Computed values

gaseous Pt(PH2)Cl(CO)2 by ωB97X-D3(BJ) -> dipole moment 4.31 D
single O vacancy near where Al2O3 meets the In-terminated (001) face of InP, 0.1 Å into the amorphous Al2O3 from interface 1, the upper cation-terminated (001) face of InP against Al2O3, at a site bonded to 1 Al + 2 In, Fermi level at the VBM of InP, against O2 molecules by r²SCAN (remark: one site in one model; includes a wider rearrangement of the stack; not converged with the cell's size; a lower structure may be missing; not checked against measurements) -> formation energy (charge +2) 4.34 eV
isolated Zr adatom on Ir(111) at an A step (square microfacet) by r2SCAN+rVV10 -> energy at the step's foot relative to the terrace -1.448 eV
amorphous In-Ga oxide (In:Ga = 1:1), Ga atom (bonded to 4 O; 3.91 Å from the defect) at an O vacancy (charge 0; the missing O was bonded to 1 In and 2 Ga; nearest metals Ga at 1.4 Å, In at 1.9 Å, Ga at 2.2 Å, In at 3.6 Å and Ga at 3.7 Å) by r²SCAN (remark: not checked against measurements; a learned potential made the glass; with the core hole its sign may differ) -> initial-state Ga 1s binding-energy shift (relative to its element's mean in the defect-free film) 0.13 eV, initial-state Ga 1s binding-energy shift (relative to the same atom without the defect) -0.10 eV
hydroxyl-covered (0001) face of alpha-Al2O3 bearing 15.3 bridged OH groups per square nanometre, N atom (in NH; bonded to H, and to O of the surface; donating an H bond to O) of reacted atomic N (turned into NH (with H from the slab, on O)), surface concentration Γ = 0.73 nm⁻² by r2SCAN ΔSCF on r2SCAN+rVV10 geometries (remark: its lab check passed, but had no case like this; other products may be lower; less sure, as electrons probably drifted into a level that the hole pulls down; about the mean of a spin-split line) -> core-level N 1s binding energy (from the vacuum level of the adsorbate-free surface, calibrated to one measured line) 403.72 eV
La_Hf–V_O complex at the 180° (110) domain wall in orthorhombic Pca2_1 Hf0.5Zr0.5O2, tetragonal pattern flipped across the wall, polar layers aligned, layered cation order alternating along c, q = +1, sites (0, 0, 0) and (0.25, -0.25, -0.25) in the non-polar parent cell, 3-coordinated O site, 74 Å² of wall per defect, O passing through the cation plane as the wall moves by LDA on r2SCAN+rVV10 geometries (remark: not checked against measurements; the defect changes its form as the wall passes; a layer can be half reversed, so the wall's places are only nominal; the wall slides freely from some places; depends on the cell's width; uncorrected for its images' field, which can attract the wall) -> highest overall climb for the wall to pass the defect (easier direction) 1.020 eV, highest overall climb for the wall to pass the defect (harder direction) 1.433 eV
bare Cu(110) surface, ordered monolayer of the carboxylic acid C9H18O2 (R-COOH → RCOO* + ½ H2, R = octyl), 1-molecule cell, 3.72 molecules/nm² by r2SCAN+rVV10 on rev-vdW-DF2 geometries (remark: not checked against measurements) -> work function of the uncoated surface 4.55 eV
Ge(100)-(2×1), with one H on each dimer atom, band of the wag of CH2 bonded to C and N (mixed with the umbrella of CH3 bonded to C; 3 modes per cell) at the reacting site after the step Ge-H* + Hf(NEtMe)4 → Ge-Hf(NEtMe)3* + HNEtMe, 1.3 nm² cell by GGA-PBEsol (remark: not checked against measurements; the product may have lower forms) -> infrared intensity (per cell, field normal to the surface) 4.4 km/mol
non-crystalline In–Ga–Zn oxide with [In]:[Ga]:[Zn] = 2:1:1, In atom (bonded to 6 O; 3.85 Å from the defect) at an O vacancy holding two H (charge 0; as two H on metals; the missing O was bonded to 1 In, 2 Ga and 1 Zn; nearest metals Ga at 1.7 Å, Zn at 1.8 Å, In at 2.2 Å, Ga at 3.1 Å and In at 3.7 Å) by LAK on r2SCAN geometries (remark: such values missed their lab check, which had only other elements; a learned potential made the glass) -> quadrupole coupling C_Q of ¹¹⁵In 104 MHz
Ti at the bcc W Σ5 (210)[001] symmetric tilt GB, solute coverage of one atom per 0.90 nm² by RPBE (remark: only its sign in r2SCAN was checked against measurements) -> Rice-Wang change in the work of separation per solute atom (negative if embrittling) (solute at its most stable site on either fracture surface) -0.63 eV
WC (tungsten monocarbide) (P-6m2, No. 187), random substitution of tungsten by tantalum, defect-to-lattice-site ratio 2.9:100, corresponding to 6% of the tungsten positions by r2SCAN on PBEsol geometries -> density of states at the Fermi level 0.18 states/(eV atom)
4H-carborundum, C_Si–C_Si complex, 4H polytype, charge +1, C1 symmetry, atom: the defect's C with the shorter distance to its nearest C, with 3 C as neighbours by r²SCAN -> single-atom (Einstein) wavenumber (stiffest axis, with all other atoms held) 833 cm-1, single-atom (Einstein) wavenumber (middle axis, with all other atoms held) 819 cm-1, single-atom (Einstein) wavenumber (softest axis, with all other atoms held) 609 cm-1
atomic N adsorbed on hydroxylated MgO(111), with 13.1 bridging OH per nm², coverage 1.09 per nm² by r2SCAN+rVV10 (remark: at best metastable, as a reacted form is lower in r2SCAN+rVV10) -> net Bader charge on the adsorbate -0.04 e, vacuum level shift on adsorption 0.14 eV, magnitude of the adsorbate's Hirshfeld spin moment 2.85 μB
aqueous half-reaction [TiOCl3(H2O)2]⁻ + H⁺ + e⁻ → [TiCl3(OH)(H2O)2]⁻ by PBE0-D3(BJ)/SMD//B3LYP-D4 with 12 explicit outer waters (remark: the method's mean absolute error on like measurements is 0.19 V) -> standard reduction potential vs SHE 0.14 V
aqueous conversion of [Ti(H2PO4)2(OH)3(H2O)]⁻ (octahedral, singlet, ligand bound by 2 phosphoryl O, protonated at phosphoryl O ×4) to [Ti(HPO4)(H2PO4)(OH)2(H2O)]⁻ (octahedral, singlet, ligand bound by 3 phosphoryl O, protonated at phosphoryl O ×3), balanced by liquid water; ligand, in any protonation state: phosphate by PBE0-D3(BJ)/SMD//B3LYP-D4 with no outer waters (remark: not checked against measurements) -> standard Gibbs energy change at 25 °C -7.2 kJ/mol
near-interface Ga dangling bond (three N neighbours) with an extra Br, SiO2 on polar-face GaN, 0.7 Å inside GaN from interface 1, SiO2/GaN on the (0001) Ga face by HSE (remark: one site in one model; shallow levels aren't counted; a lower structure may be missing; the passivant also bonds to other atoms; the passivant doesn't stay bonded at the defect; the defect moves or rebonds away from this site) -> stable charge with the Fermi level at the VBM of GaN 2 e, stable charge with the Fermi level at the CBM of GaN 0.00 e
amorphous In-Zn oxide (In:Zn = 5:1), O atom (bonded to 3 In; 2.61 Å from the defect) at interstitial H (charge +1; as a hydroxyl; nearest metals In at 2.6 Å, In at 2.7 Å, In at 2.7 Å, In at 2.8 Å and In at 2.8 Å) by HSE06 on r2SCAN geometries (remark: such values missed their lab check; a learned potential made the glass) -> quadrupole coupling C_Q of ¹⁷O 5.02 MHz
initially unpassivated GaN(10-10) with hydrogen adsorbed to an areal density of 18.3 atoms/nm², 0.99 nm² slab cell by HSE06//r2SCAN+rVV10 (remark: a rebuilt layer, which a real surface needn't reach) -> shift of the vacuum level from the unmodified surface (against the potential deep in the slab) 0.74 eV
a-SiO2 with 4.1 OH/nm², etch step (*O)SiF3 + HF(g) → *OH + SiF4(g) (HF breaking the last Si-O back bond; once the site has reacted with 2 HF), bonded neighbors of one Si in the initial state: F (1.56 Å), F (1.57 Å), F (1.57 Å), O (1.60 Å), lateral cell area 1.45 nm² by transition-state theory on HSE06-D3(BJ)//r2SCAN+rVV10 (remark: r2SCAN+rVV10 missed its lab check on barriers; a lower path may exist; one patch of a glass that a learned potential made; one site of one small amorphous model; the surface is metastable, as it has a lower form) -> log10 of the rate constant of crossing the barrier in s⁻¹ (from the adsorbed state, 25 °C) -10.4, log10 of the rate constant of crossing the barrier in s⁻¹ (from the adsorbed state, 250 °C) -0.7, log10 of the rate constant of crossing the barrier in s⁻¹ (from the adsorbed state, 600 °C) 4.5
outward nitrogen transport at the (0001)-oriented titanium surface, 1.9 at./nm² of N, subsurface-to-surface migration between the most stable sites, starting depth up to 2.15 Å by RPBE + harmonic transition-state theory on rescaled rev-vdW-DF2 geometries and vibrations (remark: the same calculation in rev-vdW-DF2 missed its lab check; magnetic, but relaxed without spin) -> log10 of the rate constant in s⁻¹ (200 °C) 0.8, log10 of the rate constant in s⁻¹ (300 °C) 3.0, log10 of the rate constant in s⁻¹ (400 °C) 4.5
anatase TiO2(001), initially without adsorbates, modified by swapping 5.5 O per square nanometre for 2 Cl apiece, removal of one surface atom as TiCl4(g), 1.28 nm² slab cell by r2SCAN+rVV10 (remark: not checked against measurements; a rebuilt layer, which a real surface needn't reach; an upper bound; the starting surface has a lower form) -> removal energy (at the easiest site found, with any ligands taken from the surface) 0.75 eV
amorphous In-Ga-Zn oxide (In:Ga:Zn = 2:1:3), In atom (bonded to 6 O; 3.17 Å from the defect) at interstitial H (charge +1; as a hydroxyl; nearest metals Ga at 2.4 Å, In at 2.5 Å, Zn at 2.6 Å, Zn at 2.7 Å and In at 3.2 Å) by r²SCAN (remark: such values missed their lab check, which had only other elements; a learned potential made the glass; includes a lasting rearrangement of the glass) -> quadrupole coupling C_Q of ¹¹⁵In -202 MHz, field-gradient asymmetry η 0.89
ordered Mg0.125Zn0.875Se (F-43m, No. 216), Sn_Se center, site 16e of an ordered alloy, 4 Zn neighbours, ⟨d⟩ = 2.47 Å by r2SCAN with HSE06 band edges (remark: a further charge may be stable) -> highest stable charge 4 e
hydroxylated monoclinic HfO2(001), with 7.6 bridging OH per nm², band of the antisymmetric Hf-O stretch of O bonded to two Hf and Mo (mixed with the skeletal bend at Mo bonded to Cl and five O; skeletal bend at Hf bonded to seven O; one mode per cell) at the reacting site before the step O-H* + O-MoO2Cl* → (O)2MoO2* + HCl (earlier: MoO2Cl2 binds at O-H and loses Cl as HCl), 1.1 nm² cell by r2SCAN+rVV10 (remark: such values missed their lab check in r2SCAN+rVV10; less sure, as it couples to atoms that were held) -> harmonic wavenumber 656 cm-1, harmonic wavenumber with D in place of H 665 cm-1